DFT results

With DD-RSH-CAM, we obtain for a Fe_Mo center in rhombohedral molybdenum disulphide a distance from the Fe atom to its nearest neighbour, S (charge -3) of 2.41 Å and a displacement of the Fe atom from the lattice site (charge -3) of 0.01 Å.